DFT results

Task: estimate the DFT (r2SCAN) result for polar o-Hf0.5Zr0.5O2 with 6.25% of the cations replaced by Sr and 3.12% of the O sites left vacant as compensation ((001) thin film under 0% biaxial strain, one quasirandom Hf15Zr15Sr2O62 supercell) (remark: not checked against measurements).
Answer: lattice constant a 5.290 angstrom, b 5.058 angstrom and c-axis lattice parameter 5.128 angstrom